| formula | space group | functional | remark | result |
|---|---|---|---|---|
| Cd$_{31}$WSe$_{32}$ | Pm$\bar{3}$m, No. 221 | DFT (r2SCAN) | the magnetic order is undecided | maximum on-site magnetic moment 1.88 μ_B; magnetization 0.00 T; magnitude of the spin polarisation of the Fermi-level density of states 0.00 %; lowest energy among non-FM spin configurations, referenced to FM -4 meV per magnetic atom |
| NaMn(SeO$_4$)$_2$ | C2/m, No. 12 | DFT (r2SCAN) | - | maximum on-site magnetic moment 3.24 μ_B; magnetization 0.00 T; lowest energy among non-FM spin configurations, referenced to FM -11 meV per magnetic atom |
| MgMn$_2$Mo$_3$O$_{12}$ | P2/c, No. 13 | r2SCAN+U | - | maximum on-site magnetic moment 4.10 μ_B; magnetization 0.00 T; lowest energy among non-FM spin configurations, referenced to FM -6 meV per magnetic atom |
| Bi3Nb12WO36 | P1 | DFT (r2SCAN) | - | maximum on-site magnetic moment 1.19 μ_B |